Calculated properties

With ωB97X-D3(BJ), we obtain for gaseous NbCl5(OH2)⁻ (doublet, anion of: aquapentachloroniobium) a θ<sub>max</sub>(Cl–Nb–O) of 170 °.